We ran hybrid DFT (HSE06) on CsMnO4 (Pnma) and found that its electronic permittivity is 2.68, its refractive index is 1.64, its birefringence is 0.016, its reflectance below the gap is 0.058 and its electronic polarisability is 9.85 Å³ per formula unit.